Computed values

* Sn3Ga2Ti4Ge3 (space group Cm): DFT (LDA) average DOS within approximately ±0.4 eV of the Fermi level 0.417 states/eV per atom
* NiAs-type IrSn (space group P63/mmc), Bi substituting for Ir, 16.7% Bi: DFT (r2SCAN) average DOS within approximately ±0.4 eV of the Fermi level 0.468 states/eV per atom
* NbTi2Zr3N6 (space group P3m1), substitutional vanadium impurity at the Nb site, site fraction 1/4: hybrid DFT (HSE06) average DOS within approximately ±0.4 eV of the Fermi level 0.290 states/eV per atom, spin polarisation near the Fermi level -2.32 %, total spin moment ms of the cell 1.099 μ_B, maximum local spin moment 1.940 μ_B
* TaTi7C4 (space group R3m), substitutional W impurity at the Ta site, site fraction 1/4: DFT (PBEsol) average DOS within approximately ±0.4 eV of the Fermi level 0.587 states/eV per atom
* Ni2AuIn2 (space group P4/mbm), Pb substituting for In, 1 in 12: TM average DOS within approximately ±0.4 eV of the Fermi level 0.492 states/eV per atom
* In3Pd2 (space group P-3m1), substitutional Pb impurity at the In site (6-fold site), doped with 11.1% lead: hybrid DFT (HSE06) average DOS within approximately ±0.4 eV of the Fermi level 0.244 states/eV per atom
* B33 HfPt (space group Cmcm): r2SCAN+SOC average DOS within approximately ±0.4 eV of the Fermi level 0.453 states/eV per atom
* ThSi2-type YSi2 (space group I41/amd), Sr substituting for Y, 1 in 10: PBEsol+U average DOS within approximately ±0.4 eV of the Fermi level 0.430 states/eV per atom
* Pd13Pt3 (space group Amm2), neutral Pd vacancy (site 6 of 7), 32-atom supercell: HISS average DOS within approximately ±0.4 eV of the Fermi level 1.003 states/eV per atom
* Pt7Cu (space group Fm-3m), Al substituting for Cu, 1 in 4: DFT (r2SCAN) average DOS within approximately ±0.4 eV of the Fermi level 1.036 states/eV per atom
* GaPd4Y5 (space group P4/mmm): SG4 average DOS within approximately ±0.4 eV of the Fermi level 0.614 states/eV per atom
* In6P2As3Sb (space group P3m1), substitutional Sn impurity at the P site (site 1 of 2), site fraction 1/6: hybrid DFT (HSE06) average DOS within approximately ±0.4 eV of the Fermi level 0.374 states/eV per atom
* Ga4InPt3Ca2 (space group P-4m2), neutral Pt-on-Ga antisite defect (site 1 of 3), 30-atom supercell: DFT (r2SCAN) average DOS within approximately ±0.4 eV of the Fermi level 0.421 states/eV per atom
* Ru5Si (space group P2/m): DFT (r2SCAN) average DOS within approximately ±0.4 eV of the Fermi level 1.007 states/eV per atom
* Pt3SnS5Te3 (space group P1): optB88-vdW average DOS within approximately ±0.4 eV of the Fermi level 0.227 states/eV per atom
* G-phase Al12Mn, substitutional Zn impurity at the Al site, site fraction 1/24: DFT (PBEsol) average DOS within approximately ±0.4 eV of the Fermi level 0.319 states/eV per atom